| Formula | Case | Theory | Remark | Result |
|---|---|---|---|---|
| Si36N22C28H54 model of a-SiCN:H at 39 at% H | reaction Si-H + H2 → Si-H + H2 of one molecule with one Si-H bond, at one 1.48 Å bond picked for a low transition state, with the attacked Si bonded to 1 H and 3 C, and the leaving H to 1 Si, at the transition state | r2SCAN+rVV10 | the glass is a bond-switching model; other bonds change too; the highest of 2 saddles | r(Si_attacked–H_leaving) 1.96 Å; distance between the attacked Si and the attacking H of the molecule 2.79 Å; distance between the molecule's attacking and transferred hydrogen atoms 1.31 Å; separation between the leaving and transferred hydrogen atoms 0.82 Å |
| hydrogenated amorphous silicon nitride (SiN:H) with 20% H (modelled as Si44N62H26) | reaction Si-H + NH3 → Si-NH2 + H2 of one molecule with one Si-H bond, at one 1.48 Å bond picked as typical, with the attacked Si bonded to H at 1.48, N at 1.73, N at 1.74 and N at 1.81 Å, and the leaving H to 1 Si, with the molecule beside it, before it reacts | r2SCAN+rVV10 | the glass is a bond-switching model | r(Si_attacked–H_leaving) 1.48 Å; internuclear distance r between the attacked silicon and the nitrogen of the attacking molecule 3.49 Å; separation of the migrating hydrogen from the molecule-derived nitrogen 1.03 Å; separation between the leaving and transferred hydrogen atoms 2.75 Å |